Calculated properties

LAK on r²SCAN geometries predicts that an O atom (bonded to 3 In and 1 Ga at 1.94 to 2.24 Å) in low-density a-InGaZnO₄ (ρ = 4.75 g/cm³) (quenched sample no. 5, free of defects) (remark: such values missed their lab check; a learned potential made the glass; the sign means little, as η is near 1) has a quadrupole coupling C_Q of ¹⁷O of 2.20 MHz.

transition-state theory on optB88-vdW//r²SCAN+rVV10 gives the reaction Ta(NMe2)5 → Ta(NMe2)4* + NMe2* (Ta(NMe2)5 = pentakis(dimethylamido)tantalum) at a full inhibitor layer of acetic acid (bound by AcOH → C2H3O2* + ½ H2; 7.6 per nm²), less one molecule per cell, on bare ruthenium(0001) (cell footprint 1.57 nm², gas pressure set to 10 Pa) (remark: not checked against measurements; a surface atom is drawn up, over an unknown barrier; from a constrained structure, not a true saddle; with estimated vibrations) a log10 of the rate constant of the reaction from the adsorbed state in s⁻¹ (250 °C) of -54.9.

DFT-r2SCAN gives a-InGaZnO (In:Ga:Zn = 1:2:1) with one O atom replaced by N (O site originally coordinated by two Ga at 1.84 and 1.87 Å and one Zn at 2.33 Å) (remark: a learned potential made the glass; not checked against measurements, and a related check on crystals missed; one site in one model) a transition level above valence band (+1/-1) of 0.89 eV.

B2GP-PLYP-D3(BJ)//ωB97X-D3(BJ) gives the gas-phase dissociative ionization e⁻ + 1,4-C6H4F2 → C6H4F⁺ (SMILES Fc1cc[c]cc1) + F + 2 e⁻ (parent molecule: 1,4-difluorobenzene) (remark: this method's mean absolute error is over its lab check's limit) a thermochemical threshold energy at 0 K of 13.92 eV.

r²SCAN+rVV10 gives a free-standing (211) film of 4 cation layers cut from antipolar orthorhombic (Pbca) HfO2 (indexed on a 10.0 × 5.2 × 5.0 Å cell, bare) (remark: not checked against measurements) a mean bond length of O bound to 2 cations (at the surface) of 1.98 Å, a mean Bader charge of O bound to 2 cations (at the surface) of -1.25 e, a mean bond length of O bound to 3 cations (at the surface) of 2.15 Å, a mean Bader charge of O bound to 3 cations (at the surface) of -1.33 e, a mean bond length of O bound to 4 cations (at the surface) of 2.17 Å and a mean Bader charge of O bound to 4 cations (at the surface) of -1.34 e.

RPBE//r²SCAN+rVV10 gives the reaction OH(surface) + 1/2 F2(g) → F(surface) + 1/2 O2(g) + 1/2 H2(g) on AlN(10-10), with one OH on each top Al and one H on each top N, after replacing 4.3 OH per nm² by F (0.93 nm² supercell) (remark: not checked against measurements; the starting surface has a lower form) a mean reaction energy (from zero up to this coverage) of -0.87 eV.

scalar-relativistic PBE0 predicts that an isolated pair of neutral Co and Bi atoms (lowest electronic state found, classical scattering by the repulsive part of the potential, by centre-of-mass energy) (remark: not checked against measurements) has a momentum-transfer cross section (at 100 eV) of 4.77 Å², a momentum-transfer cross section (at 300 eV) of 3.05 Å², a momentum-transfer cross section (at 1000 eV) of 1.70 Å² and a momentum-transfer cross section (at 3000 eV) of 0.939 Å².

optB88-vdW//r²SCAN+rVV10 predicts that the reaction O-H* + RuO4 → O-RuO3(OH)* on dried amorphous SiO2, with strained, exposed Si and 1.4 free OH per nm² (1.45 nm² cell) (remark: r2SCAN+rVV10 missed its lab check on barriers; one patch of a glass that a learned potential made; the slab has a lower form) has an activation barrier (from the adsorbed state) of 1.38 eV and a transition-state energy (relative to the separated reactants) of 0.58 eV.

r²SCAN+SOC gives YRhIn in P-62m (r2SCAN structure) a product ρλ of resistivity and mean free path (constant mean free path, along a) of 26.5 ×10⁻¹⁶ Ω m², a product ρλ of resistivity and mean free path (constant mean free path, along c) of 12.5 ×10⁻¹⁶ Ω m² and a product ρλ of resistivity and mean free path (constant mean free path, from the conductivity's mean over directions) of 19.3 ×10⁻¹⁶ Ω m².

r²SCAN-D4//ωB97X-D3(BJ) gives the reactant complex of the gas-phase protolysis WF6 + (CH3)3CNH2 → W((CH3)3CNH)F5 + HF (singlet) (remark: not checked against measurements) an enthalpy at 298 K relative to the separated reactants of -52.7 kJ/mol.

r²SCAN ΔSCF predicts that an O atom (neighbours Zn at 1.96 Å (which has 4 O), Zn at 2.02 Å (5 O), In at 2.13 Å (6 O), In at 2.16 Å (6 O)) in amorphous In-Ga-Zn oxide (In:Ga:Zn = 5:1:3) (defect-free, quenched sample 2) (remark: not checked against measurements; a learned potential made the glass) has a core-level O 1s binding-energy shift (relative to its element's mean in the defect-free film) of -0.11 eV.

DFT-PBEsol predicts that tetragonal Zr-Ni-Sn compound Zr₂Ni₂Sn in P4₂/mnm, No. 136 (cell and coordinates from the r²SCAN meta-GGA) has a ballistic conductance per area (across the (001) plane) of 0.387 ×10¹⁵ S/m², a ballistic conductance per area (across the (100) plane) of 0.286 ×10¹⁵ S/m², a ballistic conductance per area (across the (110) plane) of 0.272 ×10¹⁵ S/m², a ballistic conductance per area (across the (101) plane) of 0.347 ×10¹⁵ S/m² and a ballistic conductance per area (across the (111) plane) of 0.332 ×10¹⁵ S/m².

DFT-HSE06 predicts that interstitial Y in diamond cubic Si in Fd-3m (charge 0, spin 3/2, about Td symmetry, nucleus: Si with 4 Si at 2.35 Å, 5.97 Å from the atom with the most spin, mean of 12 alike) (remark: the ground state is unsure; probably depends on the cell's size; the isotropic part lacks core polarization) has an isotropic ²⁹Si hyperfine coupling a of -6.03 MHz and an axial ²⁹Si hyperfine coupling b (A∥ = a + 2b) of -0.19 MHz.

HSE06 on r²SCAN geometries gives a Ga atom (bonded to 4 O; 3.81 Å from the defect) at interstitial H (charge +1; as a hydroxyl; nearest metals Ga at 2.4 Å, In at 2.7 Å, In at 2.7 Å, Ga at 3.0 Å and Zn at 3.3 Å) in a-In–Ga–Zn–O with cation ratio In:Ga:Zn = 1:3:2 (remark: such values missed their lab check; a learned potential made the glass) a quadrupole coupling C_Q of ⁷¹Ga of 12.0 MHz.

r²SCAN-D4/SMD//B3LYP-D4 with no outer waters and a literature proton hydration energy predicts that the reaction [Sb(OH)₄(H₂O)₂]⁺(aq) ⇌ [Sb(OH)₅(H₂O)](aq) + H⁺(aq) (remark: the same calculation in ωB97M-V/SMD missed its lab check; the method's mean absolute error on like measurements is 4.0 log units) has a pKa at 25 °C of -5.1.

rev-vdW-DF2 gives the formation of MoO* and NH₂* from MoO(NH₂)* on the Mo/N-terminated (001) facet of β-phase Mo₂N a Mo-N distance in the transition state (breaking bond) of 2.98 Å, a magnitude of the transition state's imaginary frequency (rigid slab) of 176 cm-1, a net Bader charge on the adsorbate in the transition state of -0.87 e and a zero-point correction to the forward barrier of -0.03 eV.